Computed values

We ran rev-vdW-DF2 on the reaction NiCl2* + Al* → AlCl* + NiCl* on Al-terminated Ni2Al3(10-11) (remark: the saddle is only one stage's, and another may be higher; DFT didn't follow the whole path) and found that its Ni-Cl distance in the transition state (breaking bond) is 2.16 Å, its Cl-Al distance in the transition state (forming bond) is 3.46 Å, its magnitude of the transition state's imaginary frequency (rigid slab) is 41 cm-1, its net Bader charge on the adsorbate in the transition state is -2.68 e and its zero-point correction to the forward barrier is -0.01 eV.